Computed values

RPBE gives the oxygen interstitial in cubic tantalum carbide (in the lowest-energy configuration along its migration path) (remark: not checked against measurements) a lowest principal value of the elastic dipole (positive if it expands the crystal) of 20.1 eV, a middle principal value of the elastic dipole (positive if it expands the crystal) of 20.1 eV and a highest principal value of the elastic dipole (positive if it expands the crystal) of 27.0 eV.
HSE06 on r2SCAN+rVV10 geometries gives a 5-layer stack of WSe2 in AbA BcB CbC BaB AbA stacking (stacking order: bottom → top, anions: uppercase) (remark: not checked against measurements) a mean electrostatic potential at layer 2's atoms minus layer 1's (from the bottom) of -36.5 mV, a mean electrostatic potential at layer 3's atoms minus layer 2's (from the bottom) of -0.8 mV, a mean electrostatic potential at layer 4's atoms minus layer 3's (from the bottom) of -44.8 mV and a mean electrostatic potential at layer 5's atoms minus layer 4's (from the bottom) of -8.2 mV.
transition-state theory on r2SCAN+rVV10 gives the reaction B-N + NH3 → B-NH2 + H-N of one molecule with one B-N bond in amorphous SiBCN with 8% H (modelled as Si28B24N54C8H10) (at one 1.45 Å bond picked as typical, with the attacked B bonded to 2 N and 1 C, and the leaving N to 1 B and 2 Si at angles of 104° and 116° to the bond) (remark: not checked against measurements; the glass is a bond-switching model; other bonds change too; includes the molecule's move from another atom, where it may react more easily; the attacked bond doesn't fully break; no tunnelling or back reaction) a log10 of the prefactor in s⁻¹ (including the zero-point term, 25 °C) of 15.6, a log10 of the prefactor in s⁻¹ (including the zero-point term, 400 °C) of 14.2 and a log10 of the prefactor in s⁻¹ (including the zero-point term, 900 °C) of 13.9.
HSE predicts that the silver interstitial in tungstenite (tungsten disulfide) (space group P6₃/mmc, no. 194) (remark: this charge state isn't settled) has a distance from the Ag atom to its nearest neighbour, S (charge -1) of 2.52 Å.
r2SCAN+rVV10 gives W-doped polar orthorhombic (Pca2_1) HfO₂ with W on 6.25% of the cation sites and compensating vacancies on 3.12% of the cation sites (no applied stress, Hf₂₉W₂O₆₄ quasirandom supercell (one configuration), homogeneous reversal via polar-spacer layer interchange) a mean travel of the anions relative to the cations of 0.588 Å and an effective charge of an anion over its travel of -1.96 e.
harmonic transition-state theory on r2SCAN+rVV10//rev-vdW-DF2 gives the reaction MoO2(NH2)Cl2* + H* → MoO2(NH2)Cl* + HCl* on Mo/N-terminated β-Mo2N(001) (remark: the same calculation in rev-vdW-DF2 missed its lab check on barriers; close to its periodic image, so may depend on the cell's size; only an estimate, as no saddle converged) a log10 of the forward rate constant in s⁻¹ (200 °C, per site at unit coverages) of -4.8, a log10 of the forward rate constant in s⁻¹ (300 °C, per site at unit coverages) of -1.4, a log10 of the forward rate constant in s⁻¹ (400 °C, per site at unit coverages) of 0.9 and a log10 of the backward rate constant in s⁻¹ (300 °C, per site at unit coverages) of 5.9.
PBE0-D3(BJ)//ωB97X-D3(BJ) gives the gas-phase dissociative electron attachment e⁻ + nPrOH → CH3CH2CHOH⁻ + H (parent molecule: 1-propanol) (remark: not checked against measurements) a thermochemical threshold energy at 0 K of 4.14 eV.
ωB97M-V//ωB97X-D3(BJ) predicts that the gas-phase dissociative ionization e⁻ + GeMe2(NH2)2 → GeMe(NH2)2⁺ + CH3 + 2 e⁻ (remark: not checked against measurements) has a thermochemical threshold energy at 0 K of 9.18 eV.